Calculated properties

- (22-41)[1-100] symmetrical tilt boundary in hexagonal close-packed ruthenium: LAK + Landauer transport (remark: the same calculation in r2SCAN missed its lab check) resistance-area product 0.450 fΩ m², average reflection probability R 40.5 %, Landauer conductance per unit cross-sectional area 0.8997 ×10¹⁵ S/m²
- the gas-phase reaction TiF4 + H2S → TiF3(SH) + HF: transition-state theory on CCSD(T)//PBE0-D3(BJ) (remark: not checked against measurements; the barrier from the reactants' complex may be much higher) log10 of the reaction frequency per molecule (s⁻¹) in 100 Pa of co-reactant at 200 °C -6.1, log10 of the reaction frequency per molecule (s⁻¹) in 100 Pa of co-reactant at 300 °C -4.4, log10 of the reaction frequency per molecule (s⁻¹) in 100 Pa of co-reactant at 400 °C -3.3
- clean (111) surface of platinum, one impact of a neutral 6.8 eV Xe atom, 30° off-normal incidence, aimed along a line 1.53 Å from one top-layer Pt atom and 1.72 Å from another, substrate temperature 0 K, at the instant of maximum force on the projectile: r2SCAN+rVV10 on r2SCAN geometries (remark: not checked against measurements; one trajectory, not a mean) potential energy change ΔE_pot from the resting slab and far-off projectile 2.63 eV
- amorphous In-Ga-Zn oxide (In:Ga:Zn = 1:3:6), O atom (bonded to 1 Ga and 3 Zn at 1.84 to 2.35 Å), defect-free, quenched sample 2: LAK on r2SCAN geometries (remark: such values missed their lab check; a learned potential made the glass; the sign means little, as η is near 1) ¹⁷O quadrupolar coupling constant C_Q -2.44 MHz
- elementary step CH3NC(CH3)NCH* + * → CH3NC(CH3)N* + CH* on Al-terminated RuAl(100): rev-vdW-DF2 C-N separation at the saddle point for the dissociating bond 2.25 Å, modulus of the imaginary harmonic frequency of the transition structure on a rigid slab 255 cm⁻¹, net QTAIM charge on the adsorbate in the transition state -2.64 e, ΔZPE‡ (forward) -0.08 eV
- IGZO (No. 10), vacancy on the oxygen sublattice, ordered cation arrangement, most stable geometry at each charge q: hybrid DFT (HSE06) (remark: not checked against measurements) relaxation volume of the defect with charge 0 -4.4 Å3, slope of the defect formation energy versus biaxial strain in the (001) plane (tensile positive) for charge state 0 126 meV/%, slope of defect formation energy vs. axial tensile strain, uniaxial stress in the [100] direction, q = 0 43 meV/%
- amorphous SiO2 with 4.1 OH/nm², reaction O-[C4H12NSi]* + HfCl4 → O-HfCl3* + [C4H12NSi]Cl at a full inhibitor layer of bis(dimethylamino)dimethylsilane (bound by SiMe2(NMe2)2 + H* → SiC4H12N* + C2H7N; 2.1 per nm²), 1.45 nm² periodic slab, gas held at 10 Pa: transition-state theory on rev-vdW-DF2//r2SCAN+rVV10 (remark: not checked against measurements; from a constrained structure, not a true saddle; one patch of a glass that a learned potential made; other bonds change too; the slab has a lower form; with estimated vibrations) log10 of the site-normalized net reaction rate in s⁻¹ at 150 °C, with competing channels neglected -6.7, log10 of the site-normalized net reaction rate in s⁻¹ at 250 °C, with competing channels neglected -5.7, log10 of the site-normalized net reaction rate in s⁻¹ at 350 °C, with competing channels neglected -4.9
- the gas-phase dissociation InH2(NiPr2)⁺ → InH(NiPr2) + H⁺: ωB97M-V//ωB97X-D3(BJ) (remark: not checked against measurements) dissociation energy (T = 0 K) 9.54 eV
- gas-phase reaction Sn(iPr)(NMe2)3 → SnH(iPr)(NMe2)2 + MeN=CH2: ωB97M-V//PBE0-D3(BJ) (remark: not checked against measurements) reaction enthalpy change, ΔH_rxn (298 K) 101.8 kJ mol⁻¹, Gibbs energy change on reaction at 298 K and 1 bar 48 kJ mol⁻¹, Gibbs energy change on reaction at 500 K and 1 bar 9 kJ mol⁻¹, Gibbs energy change on reaction at 700 K and 1 bar -29 kJ mol⁻¹
- m-ZrO2 (001) slab in vacuum (P21/c, 6 cation layers), O → 2 F substitution, 1 per 27 Å² on each side: HSE06 on r2SCAN+rVV10 geometries (remark: not checked against measurements; the k-mesh can miss a band edge) mean IE of the two faces 8.37 eV, Eea averaged over the two sides 3.17 eV, computed band-gap energy (counting any surface states) 5.2 eV
- vanadium trialuminide (No. 139), tI8 (D0_22) structure, exact stoichiometry: r2SCAN + transition-state theory with r2SCAN vibrations (remark: this method missed its lab check on diffusion in compounds; a lower path may exist) activation energy for net-transport (non-tracer) diffusion of Al along the c axis at 300 °C 3.22 eV, log₁₀(Dc / cm² s⁻¹) for net Al transport at 100 °C (non-tracer) -44.1, log₁₀(Dc / cm² s⁻¹) for net Al transport at 300 °C (non-tracer) -28.9, log₁₀(Dc / cm² s⁻¹) for net Al transport at 400 °C (non-tracer) -24.7, D0,c(Al), net-transport diffusivity, not tracer 0.2 cm²/s, c-axis diffusion activation volume of Al for net transport, not tracer diffusion 1.15 atomic volumes
- cubic boron arsenide, aluminum substituting for boron: DFT (r2SCAN) aluminum Bader net charge at a total defect charge of 0 2.21 e
- Si on C's site near the interface of SiO2 on the polar faces of 4H-SiC, 3.8 Å into the 4H-SiC from interface 1, the Si face, (0001), of 4H-SiC against SiO2, at a site bonded to 4 Si: DFT (r2SCAN) (remark: one site in one model; shallow levels aren't counted) stable charge state in the p-type limit (EF at the top of the 4H-SiC valence band) 1 e, stable charge state for EF at the 4H-SiC conduction band minimum 0.00 e
- 4H-silicon carbide (No. 186), arsenic–nitrogen complex (As_Si–N_C), 4H polytype, charge +1, spin 1/2, on the hexagonal site of C and the quasi-cubic site of Si, about Cs symmetry, nucleus: N with 3 Si at 1.80 to 1.81 Å, part of the defect, 2.39 Å from the atom with the most spin: hybrid DFT (HSE06) PAW-sphere p spin population of the atom 0.162 electrons
- aqueous cleavage of the Ge-H bond of GeH(GeH3)2-H (a cluster model of germanium) by OH⁻ with N(CH3)4⁺, reactants plus 3 explicit H2O, preformed etchant complex conc. 1 M, direct non-adduct route: ωB97M-V/SMD//B3LYP-D4 (remark: this method missed its lab check; rough, as its top isn't a saddle; ωB97M-V's barriers for Ge and SiGe are far above those from measured etch rates) Gibbs free energy barrier at 25 °C (largest rise from the reactants or any preceding minimum) 109.5 kJ mol⁻¹, log10 k (Eyring, per bond, k in s⁻¹, 25 °C, 1 M preassociated etchant) -6.4
- bare Mo(110), ordered monolayer of the carboxylic acid C13H26O2 (R-COOH → RCOO* + ½ H2, R = dodecyl), 3.58 molecules per nm², 1 per cell: BEEF-vdW on rev-vdW-DF2 geometries (remark: not checked against measurements) bare-substrate work function 4.79 eV
- (0001) surface of β-Si3N4 covered with NH2 (6.0 nm⁻²) and NH (6.0 nm⁻²), reaction N-H* + SiH3(NMe2) → N-SiH3* + HNMe2 (first ligand exchange), 1.50 nm² supercell: rev-vdW-DF2//r2SCAN+rVV10 (remark: r2SCAN+rVV10 missed its lab check on barriers) Ea (from the adsorbed state) 1.08 eV, ΔETS (vs. separated reactants) 0.73 eV, reverse energy barrier from the product state before desorption 1.25 eV, overall energy barrier including desorption (largest rise from any state to a subsequent one) 1.08 eV
- cod adsorbed on Si-terminated IrSi(011) (axes b < a < c), cod: 1,5-cyclooctadiene: r2SCAN+rVV10//rev-vdW-DF2 (remark: the same calculation in rev-vdW-DF2 missed its lab check) adsorption energy E_ads (negative = bound) -2.36 eV, energy of formation from CH4(g) and H2(g) 6.85 eV
- Si(100)-(2×1):Cl with one Cl per dimer atom, reaction Cl* + SiH3Me → H* + SiH2MeCl (SiH3Me = methylsilane), 1.18 nm² supercell: r2SCAN+rVV10 interatomic distance across the newly formed H–Si bond in the relaxed product 1.49 Å
- amorphous HfO2 with 6.7 OH/nm², reaction [C5H7O2]* + Hf(OtBu)4 → OtBu* + [C5H7O2]Hf(OtBu)3* (Hf(OtBu)4 = tetrakis(tert-butoxo)hafnium) at a full inhibitor layer of acetylacetone (enol) (bound by Hacac + OH* → C5H7O2* + H2O; 3.3 per nm²), 1.19 nm² supercell: HSE06-D3(BJ)//r2SCAN+rVV10 (remark: not checked against measurements; a higher saddle may lie on the way; an unconfirmed saddle; one patch of a glass that a learned potential made) saddle-point energy relative to the isolated reactants 2.59 eV
- an isolated pair of neutral Al and In atoms, lowest electronic state found, classical scattering by the repulsive part of the potential, by centre-of-mass energy: scalar-relativistic CCSD(T) (remark: not checked against measurements) transport cross-section σtr at E = 100 eV 3.78 Å², transport cross-section σtr at E = 300 eV 2.31 Å², transport cross-section σtr at E = 1000 eV 1.15 Å², transport cross-section σtr at E = 3000 eV 0.550 Å²
- SiFI_ads → SiF_ads + I_ads on silicon-terminated tetragonal MoSi2(112): harmonic transition-state theory on optB88-vdW//rev-vdW-DF2 (remark: the same calculation in rev-vdW-DF2 missed its lab check on barriers; the surface itself rearranges) common logarithm of the rate constant of the back reaction in s⁻¹ per site, at 300 °C and unit coverages 10.1
- Si_Al at the 180° (21-30) domain wall in wurtzite AlN, kinked IDB*, kink spacing 2½ cells, migrating by kink motion, charge state +1, one defect per 82 Å² of wall: r2SCAN+rVV10 (remark: not checked against measurements; uncorrected for its images' field, which can attract the wall) defect–wall interaction energy, with attraction counted as positive 0.094 eV, unsigned energy difference of the defect between the two domains 0.000 eV
- bare TiN(100) versus amorphous SiO2 with 4.1 OH per nm², initial uptake of MoCl5 after the inhibitor hexanethiol (100 Pa; a layer with a one-molecule gap in each cell wherever it stays), precursor at 10 Pa: transition-state theory on optB88-vdW//r2SCAN+rVV10 (no better than guessing on published processes) (remark: r2SCAN+rVV10 missed its lab check on sticking probabilities; first steps on ideal surfaces, not a film's selectivity; one patch of a glass that a learned potential made; the slab has a lower form; this approach missed its lab check on selectivity; uptake on SiO2 may be too low; uptake on TiN(100) is rough) base-10 logarithm of the TiN(100)-to-SiO2 uptake rate ratio at 250 °C -0.6, base-10 logarithm of the TiN(100)-to-SiO2 uptake rate ratio at 400 °C -1.4, base-10 logarithm of the TiN(100)-to-SiO2 uptake rate ratio at 550 °C -1.6